With DFT-PBEsol, we obtain for CaTh₃₁ in Pm3̄m a net magnetic moment of 0.00 μB/atom.
Calculations on Li₃₂Ta₃₁VO₆₄ in P6̄m2 with DFT-r2SCAN yield a net magnetic moment of 0.00 μB/atom.
Calculations on zinc-blende MgTe with DFT-HSE06 yield a net magnetic moment of 0.00 μB/atom.
With r2SCANh, we obtain for Hf8Si(CN2)3N10 in P-3m1 a net magnetic moment of 0.00 μB/atom.